First-principles data

## Sc-Au compound ScAu2 in I4/mmm, tetragonal
vdW-DF results
density of states within about 0.2 eV of the Fermi energy: 0.381 states/eV per atom
average Fermi velocity: 5.601 10⁵ m/s

## manganese disulfide in Pnnm, orthorhombic, under uniaxial strain of -0.75% in the [100] direction
PBE results
density of states within about 0.2 eV of the Fermi energy: 0.240 states/eV per atom
maximum local spin moment: 1.296 Bohr magnetons
experimental value: unstrained MnS2 (Pa-3): ordered moment = 5 μB (for Mn, 4.2 K)